ClCsO₃ (R3m), electrons as charge carriers / HSE06 + SOC / thermopower at 900 K for a doping level of 1e+18 cm⁻³ -756 uV/K / thermopower at 900 K for a doping level of 1e+19 cm⁻³ -558 uV/K / thermopower at 900 K for a doping level of 1e+20 cm⁻³ -362 uV/K / thermopower at 900 K for a doping level of 1e+21 cm⁻³ -183 uV/K
H₅O₈P₂Tl (C2/c), hole transport / r2SCAN + SOC (remark: The holes are so heavy that they may hop rather than move in bands, which the calculation assumes) / thermopower at 900 K for a doping level of 1e+18 cm⁻³ 825 uV/K / thermopower at 900 K for a doping level of 1e+19 cm⁻³ 627 uV/K / thermopower at 900 K for a doping level of 1e+20 cm⁻³ 429 uV/K / thermopower at 900 K for a doping level of 1e+21 cm⁻³ 231 uV/K
AlBaH₅ (Pna2₁), hole transport / r2SCAN + SOC / thermopower at 900 K for a doping level of 1e+18 cm⁻³ 664 uV/K / thermopower at 900 K for a doping level of 1e+19 cm⁻³ 466 uV/K / thermopower at 900 K for a doping level of 1e+20 cm⁻³ 271 uV/K / thermopower at 900 K for a doping level of 1e+21 cm⁻³ 97 uV/K
rhombohedral NaAsF6 (R-3), holes / r2SCAN + SOC (remark: The holes are so heavy that they may hop rather than move in bands, which the calculation assumes) / thermopower at 900 K for a doping level of 1e+18 cm⁻³ 987 uV/K / thermopower at 900 K for a doping level of 1e+19 cm⁻³ 790 uV/K / thermopower at 900 K for a doping level of 1e+20 cm⁻³ 592 uV/K / thermopower at 900 K for a doping level of 1e+21 cm⁻³ 393 uV/K